Formula	System	Method	Remark	Result
In-Zn-O in the amorphous phase (In:Zn at. ratio 1:2)	O atom (neighbours Zn at 2.07 Å (which has 3 O), Zn at 2.07 Å (4 O), Zn at 2.11 Å (5 O), Zn at 2.13 Å (5 O), Zn at 2.32 Å (5 O); 2.67 Å from the defect) at an O vacancy (charge 0; the missing O was bonded to 4 Zn; nearest metals Zn at 1.4 Å, Zn at 1.6 Å, Zn at 1.7 Å, Zn at 2.3 Å and Zn at 3.1 Å)	LAK on r²SCAN geometries	such values missed their lab check; a learned potential made the glass	nuclear quadrupole coupling constant C_Q of ¹⁷O -2.15 MHz; ηQ 0.71
amorphous In-Ga oxide (In:Ga = 1:5)	O atom (bonded to 3 Ga; 1.68 Å from the defect) at interstitial H (charge +1; as a hydroxyl; nearest metals Ga at 2.5 Å, Ga at 2.6 Å, In at 2.8 Å, Ga at 2.8 Å and Ga at 2.8 Å)	DFT (r2SCAN)	such values missed their lab check; a learned potential made the glass; includes a lasting rearrangement of the glass	nuclear quadrupole coupling constant C_Q of ¹⁷O 3.25 MHz; ηQ 0.70
amorphous oxide with a metal composition of In:Ga:Zn = 1:2:1	O atom (bonded to 1 In and 2 Ga; 3.63 Å from the defect) at interstitial H (charge +1; as a hydroxyl; nearest metals Ga at 2.3 Å, Ga at 2.6 Å, In at 2.7 Å, Ga at 2.8 Å and In at 3.0 Å)	DFT (r2SCAN)	such values missed their lab check; a learned potential made the glass	nuclear quadrupole coupling constant C_Q of ¹⁷O 5.57 MHz; ηQ 0.33
Ga-Zn-O in the amorphous phase (Ga:Zn at. ratio 1:5)	O atom (bonded to 4 Zn at 1.95 to 2.03 Å) (the lower in coupling of 2 such), defect-free, quenched sample 7	LAK on r²SCAN geometries	such values missed their lab check; a learned potential made the glass	nuclear quadrupole coupling constant C_Q of ¹⁷O -1.56 MHz
amorphous oxide with a metal composition of In:Ga:Zn = 1:1:2	O atom (bonded to 1 In, 1 Ga and 2 Zn; 2.77 Å from the defect) at an O vacancy holding two H (charge 0; as two H on metals; the missing O was bonded to 1 Ga and 2 Zn; nearest metals Ga at 1.9 Å, Zn at 1.9 Å, Zn at 2.1 Å, Zn at 3.1 Å and Ga at 3.3 Å)	LAK on r²SCAN geometries	such values missed their lab check; a learned potential made the glass	nuclear quadrupole coupling constant C_Q of ¹⁷O -2.56 MHz
In-Zn-O in the amorphous phase (In:Zn at. ratio 1:3)	O atom (bonded to 4 Zn; 3.22 Å from the defect) at interstitial H (charge +1; as a hydroxyl; nearest metals Zn at 2.4 Å, Zn at 2.5 Å, Zn at 2.7 Å, In at 2.8 Å and Zn at 3.0 Å)	HSE06 on r²SCAN geometries	such values missed their lab check; a learned potential made the glass	nuclear quadrupole coupling constant C_Q of ¹⁷O -2.15 MHz
In-Zn-O in the amorphous phase (In:Zn at. ratio 5:1)	O atom (neighbours In at 2.08 Å (which has 6 O), In at 2.09 Å (5 O), In at 2.17 Å (5 O); 2.35 Å from the defect) at interstitial H (charge -1; as H on metal; nearest metals Zn at 1.7 Å, In at 1.9 Å, In at 2.3 Å, In at 3.1 Å and In at 3.4 Å)	LAK on r²SCAN geometries	such values missed their lab check; a learned potential made the glass; usually not the lowest form at this charge; the sign means little, as η is near 1	nuclear quadrupole coupling constant C_Q of ¹⁷O -2.57 MHz; ηQ 0.84
amorphous oxide with a metal composition of In:Ga:Zn = 3:2:1	O atom (neighbours Ga at 1.83 Å (which has 3 O), Ga at 1.88 Å (4 O), Zn at 2.01 Å (4 O); 1.74 Å from the defect) at an O vacancy (charge 0; the missing O was bonded to 1 In, 1 Ga and 1 Zn; nearest metals Zn at 2.1 Å, In at 2.3 Å, Ga at 2.5 Å, Ga at 2.6 Å and Zn at 3.2 Å)	HSE06 on r²SCAN geometries	such values missed their lab check; a learned potential made the glass	nuclear quadrupole coupling constant C_Q of ¹⁷O 4.69 MHz; ηQ 0.38
Ga-Zn-O in the amorphous phase (Ga:Zn at. ratio 2:1)	O atom (bonded to 2 Ga and 1 Zn; 3.62 Å from the defect) at interstitial H (charge +1; as a hydroxyl; nearest metals Ga at 2.4 Å, Zn at 2.5 Å, Ga at 2.6 Å, Ga at 3.0 Å and Ga at 3.1 Å)	LAK on r²SCAN geometries	such values missed their lab check; a learned potential made the glass	nuclear quadrupole coupling constant C_Q of ¹⁷O 3.76 MHz
amorphous oxide with a metal composition of In:Ga:Zn = 1:4:1	O atom (bonded to 2 In and 1 Ga; 3.60 Å from the defect) at interstitial H (charge -1; as a hydroxyl; nearest metals In at 2.4 Å, Ga at 2.5 Å, Ga at 2.7 Å, In at 2.8 Å and In at 2.8 Å)	HSE06 on r²SCAN geometries	such values missed their lab check; a learned potential made the glass; metals trap two of the electrons, and in HSE06 such forms are almost never as stable as charge +1; includes a lasting rearrangement of the glass	nuclear quadrupole coupling constant C_Q of ¹⁷O 7.03 MHz
In-Ga-O in the amorphous phase (In:Ga at. ratio 1:2)	O atom (bonded to 3 Ga at 1.84 to 1.91 Å), defect-free, quenched sample 5	r²SCAN with semicore states	such values missed their lab check; a learned potential made the glass	nuclear quadrupole coupling constant C_Q of ¹⁷O 6.22 MHz
amorphous In-Ga oxide (In:Ga = 2:1)	O atom (bonded to 1 In and 2 Ga; 3.11 Å from the defect) at interstitial H (charge -1; as H on metal; nearest metals Ga at 1.6 Å, In at 2.3 Å, In at 2.9 Å, In at 3.5 Å and In at 3.6 Å)	HSE06 on r²SCAN geometries	such values missed their lab check; a learned potential made the glass; usually not the lowest form at this charge; includes a lasting rearrangement of the glass	nuclear quadrupole coupling constant C_Q of ¹⁷O 4.57 MHz
Ga-Zn-O in the amorphous phase (Ga:Zn at. ratio 5:1)	O atom (bonded to 3 Ga; to 2 Ga and 1 Zn without the defect; 2.64 Å from the defect) at an O vacancy holding one H (charge -1; as H on metal; the missing O was bonded to 3 Ga and 1 Zn; nearest metals Ga at 1.6 Å, Ga at 1.7 Å, Ga at 2.3 Å, Zn at 2.6 Å and Ga at 3.4 Å)	HSE06 on r²SCAN geometries	such values missed their lab check; a learned potential made the glass; metals trap two of the electrons	nuclear quadrupole coupling constant C_Q of ¹⁷O 5.66 MHz
amorphous oxide with a metal composition of In:Ga:Zn = 2:1:2	O atom (bonded to 1 In and 3 Zn; to 2 In and 2 Zn without the defect; 3.61 Å from the defect) at an O vacancy (charge +2; the missing O was bonded to 1 In and 3 Zn; nearest metals Zn at 1.9 Å, Zn at 2.4 Å, Zn at 2.4 Å, In at 2.6 Å and Zn at 3.1 Å)	HSE06 on r²SCAN geometries	such values missed their lab check; a learned potential made the glass	nuclear quadrupole coupling constant C_Q of ¹⁷O 3.39 MHz
amorphous oxide with a metal composition of In:Ga:Zn = 4:1:1	O atom (bonded to 3 In; 2.78 Å from the defect) at an O vacancy holding two H (charge +2; as one H on metal and a hydroxyl; the missing O was bonded to 4 In; nearest metals In at 2.1 Å, In at 2.3 Å, In at 2.5 Å, In at 2.6 Å and Ga at 3.3 Å)	LAK on r²SCAN geometries	such values missed their lab check; a learned potential made the glass	nuclear quadrupole coupling constant C_Q of ¹⁷O 4.96 MHz
amorphous In-Ga-Zn oxide (In:Ga:Zn = 2:3:1)	O atom (bonded to 3 In; 3.32 Å from the defect) at an O vacancy with one H 2.5 Å away (charge -1; as H on metal; the missing O was bonded to 2 In, 1 Ga and 1 Zn; the metals nearest to the vacant site are In at 1.6 Å, Ga at 1.7 Å, Zn at 2.3 Å, In at 2.6 Å and In at 3.5 Å)	DFT (r2SCAN)	such values missed their lab check; a learned potential made the glass; metals trap two of the electrons, and in HSE06 such forms are almost never as stable as charge +1	nuclear quadrupole coupling constant C_Q of ¹⁷O 4.72 MHz; ηQ 0.39
amorphous oxide with a metal composition of In:Ga:Zn = 2:1:3	O atom (bonded to 2 In and 2 Ga; 2.36 Å from the defect) at interstitial H (charge -1; as a hydroxyl; nearest metals Zn at 2.3 Å, Zn at 2.4 Å, Ga at 2.7 Å, Zn at 2.9 Å and Ga at 3.0 Å)	LAK on r²SCAN geometries	such values missed their lab check; a learned potential made the glass; it may ionize in a larger cell; metals trap two of the electrons, and in HSE06 such forms are almost never as stable as charge +1	nuclear quadrupole coupling constant C_Q of ¹⁷O -3.46 MHz
a-In2O3	O atom (bonded to 5 In at 2.16 to 2.53 Å), defect-free, quenched sample 5	LAK on r²SCAN geometries	such values missed their lab check; a learned potential made the glass	nuclear quadrupole coupling constant C_Q of ¹⁷O -1.48 MHz
amorphous oxide with a metal composition of In:Ga:Zn = 3:1:1	O atom (of a hydroxyl; neighbours Zn at 2.01 Å (which has 4 O), Zn at 2.13 Å (4 O), In at 2.28 Å (5 O); H at 1.031 Å; 1.03 Å from the defect) at interstitial H (charge -1; as a hydroxyl; nearest metals Zn at 2.3 Å, In at 2.5 Å, Zn at 2.5 Å, In at 2.7 Å and In at 3.0 Å)	HSE06 on r²SCAN geometries	such values missed their lab check; a learned potential made the glass; metals trap two of the electrons, and in HSE06 such forms are almost never as stable as charge +1	nuclear quadrupole coupling constant C_Q of ¹⁷O -2.89 MHz; ηQ 0.74
amorphous Ga-Zn oxide (Ga:Zn = 1:2)	O atom (bonded to 1 Ga and 2 Zn; 3.58 Å from the defect) at an O vacancy (charge 0; the missing O was bonded to 4 Zn; nearest metals Zn at 1.5 Å, Zn at 1.6 Å, Zn at 1.9 Å, Zn at 2.2 Å and Zn at 3.1 Å)	LAK on r²SCAN geometries	such values missed their lab check; a learned potential made the glass	nuclear quadrupole coupling constant C_Q of ¹⁷O 4.72 MHz
amorphous oxide with a metal composition of In:Ga:Zn = 5:1:6	O atom (bonded to 2 In and 2 Zn; 3.40 Å from the defect) at an O vacancy (charge +2; the missing O was bonded to 1 In and 3 Zn; nearest metals Zn at 2.2 Å, In at 2.3 Å, Zn at 2.3 Å, Zn at 2.9 Å and Zn at 3.7 Å)	HSE06 on r²SCAN geometries	such values missed their lab check; a learned potential made the glass; includes a lasting rearrangement of the glass	nuclear quadrupole coupling constant C_Q of ¹⁷O 2.44 MHz
amorphous oxide with a metal composition of In:Ga:Zn = 3:1:2	O atom (bonded to 1 In, 1 Ga and 2 Zn; 2.94 Å from the defect) at interstitial H (charge +1; as a hydroxyl; nearest metals In at 2.5 Å, Ga at 2.5 Å, In at 2.6 Å, In at 2.7 Å and Zn at 2.8 Å)	DFT (r2SCAN)	such values missed their lab check; a learned potential made the glass	nuclear quadrupole coupling constant C_Q of ¹⁷O -2.98 MHz; ηQ 0.83
In-Ga-O in the amorphous phase (In:Ga at. ratio 1:1)	O atom (of a hydroxyl; neighbours Ga at 1.92 Å (which has 4 O), In at 2.14 Å (5 O); H at 1.007 Å; 1.01 Å from the defect) at interstitial H (charge -1; as a hydroxyl; nearest metals Ga at 2.3 Å, Ga at 2.5 Å, In at 2.5 Å, In at 3.2 Å and In at 3.2 Å)	DFT (r2SCAN)	such values missed their lab check; a learned potential made the glass; metals trap two of the electrons, and in HSE06 such forms are almost never as stable as charge +1; includes a lasting rearrangement of the glass	nuclear quadrupole coupling constant C_Q of ¹⁷O 5.44 MHz; ηQ 0.73
In-Ga-O in the amorphous phase (In:Ga at. ratio 3:1)	O atom (bonded to 3 In and 1 Ga; 2.59 Å from the defect) at interstitial H (charge +1; as a hydroxyl; nearest metals Ga at 2.4 Å, In at 2.6 Å, In at 2.7 Å, In at 2.8 Å and In at 3.1 Å)	LAK on r²SCAN geometries	such values missed their lab check; a learned potential made the glass	nuclear quadrupole coupling constant C_Q of ¹⁷O 2.11 MHz
amorphous In-Ga-Zn oxide (In:Ga:Zn = 4:2:3)	O atom (bonded to 2 In and 2 Ga; 3.37 Å from the defect) at an O vacancy with one H 2.2 Å away (charge -1; as H on metal; the missing O was bonded to 2 In and 2 Ga; the metals nearest to the vacant site are In at 1.5 Å, Zn at 1.7 Å, In at 2.3 Å, Ga at 2.8 Å and Ga at 3.7 Å)	DFT (r2SCAN)	such values missed their lab check; a learned potential made the glass; metals trap two of the electrons, and in HSE06 such forms are almost never as stable as charge +1	nuclear quadrupole coupling constant C_Q of ¹⁷O 2.67 MHz; ηQ 0.61
amorphous oxide with a metal composition of In:Ga:Zn = 1:3:6	O atom (bonded to 1 In, 1 Ga and 1 Zn; 3.58 Å from the defect) at an O vacancy holding one H (charge -1; as H on metal; the missing O was bonded to 1 In, 1 Ga and 2 Zn; nearest metals Zn at 1.6 Å, Zn at 1.8 Å, Ga at 2.2 Å, In at 2.3 Å and Zn at 2.6 Å)	LAK on r²SCAN geometries	such values missed their lab check; a learned potential made the glass; it may ionize in a larger cell; metals trap two of the electrons, and in HSE06 such forms are almost never as stable as charge +1	nuclear quadrupole coupling constant C_Q of ¹⁷O 2.67 MHz
amorphous In-Ga-Zn oxide (In:Ga:Zn = 5:1:3)	O atom (bonded to 1 Ga and 3 Zn; 3.20 Å from the defect) at an O vacancy (charge 0; the missing O was bonded to 3 In and 1 Zn; nearest metals Zn at 1.7 Å, In at 2.0 Å, In at 2.2 Å, In at 2.8 Å and Zn at 3.0 Å)	LAK on r²SCAN geometries	such values missed their lab check; a learned potential made the glass; it may ionize in a larger cell	nuclear quadrupole coupling constant C_Q of ¹⁷O -1.79 MHz
amorphous In-Zn oxide (In:Zn = 2:1)	O atom (bonded to 3 In and 1 Zn at 1.87 to 2.35 Å), defect-free, quenched sample 3	r²SCAN with semicore states	such values missed their lab check; a learned potential made the glass	nuclear quadrupole coupling constant C_Q of ¹⁷O 1.90 MHz
amorphous oxide with a metal composition of In:Ga:Zn = 10:1:1	O atom (neighbours In at 2.05 Å (which has 6 O), In at 2.10 Å (5 O), In at 2.10 Å (5 O); 2.07 Å from the defect) at an O vacancy (charge +2; the missing O was bonded to 3 In; nearest metals In at 1.8 Å, In at 2.4 Å, In at 2.5 Å, In at 3.2 Å and In at 3.3 Å)	HSE06 on r²SCAN geometries	such values missed their lab check; a learned potential made the glass; the sign means little, as η is near 1	nuclear quadrupole coupling constant C_Q of ¹⁷O 4.33 MHz; ηQ 0.76
amorphous In-Zn oxide (In:Zn = 1:1)	O atom (bonded to 3 In and 1 Zn; 2.97 Å from the defect) at an O vacancy holding one H (charge +1; as H on metal; the missing O was bonded to 3 In; nearest metals In at 1.9 Å, In at 2.3 Å, In at 2.6 Å, Zn at 3.3 Å and Zn at 3.3 Å)	LAK on r²SCAN geometries	such values missed their lab check; a learned potential made the glass; includes a lasting rearrangement of the glass	nuclear quadrupole coupling constant C_Q of ¹⁷O 1.33 MHz
amorphous oxide with a metal composition of In:Ga:Zn = 1:3:2	O atom (bonded to 2 Ga and 1 Zn at 1.85 to 1.92 Å), defect-free, quenched sample 8	r²SCAN with semicore states	such values missed their lab check; a learned potential made the glass	nuclear quadrupole coupling constant C_Q of ¹⁷O 5.78 MHz